DFT results

At the PBEsol level, KLuTe2 [R-3m] shows a volume of 33 Å^3/atom.
According to PBEsol, TiW [Fd-3m] has a volume of 16 Å^3/atom.